DFT results

La2YRh4Ga3 (P-4m2) by DFT-r2SCAN -> absorption of a small sphere in water (400 to 700 nm) 14 μm²/μm³, absorption of a small sphere in water (700 to 1350 nm) 5.5 μm²/μm³